{"compound": "a-SiO2 with a surface OH coverage of 4.1 per nm²", "system": "reaction Ru(dmbd)(CO)3 → Ru(dmbd)(CO)2* + CO (Ru(dmbd)(CO)3 = tricarbonyl(2,3-dimethylbutadiene)ruthenium) at a full inhibitor layer of bis(dimethylamino)dimethylsilane (bound by SiMe2(NMe2)2 + H* → SiC4H12N* + C2H7N; 2.1 per nm²), 1.45 nm² surface unit cell", "method": "HSE06-D3(BJ)//r²SCAN+rVV10", "remark": "not checked against measurements; one patch of a glass that a learned potential made; the slab has a lower form", "transition-state energy (relative to the separated reactants) [eV]": 1.56, "activation barrier (from the adsorbed state) [eV]": 2.32, "reaction energy (from the separated reactants to the adsorbed products) [eV]": 1.32, "reaction energy (from the separated reactants to the separated products) [eV]": 1.47}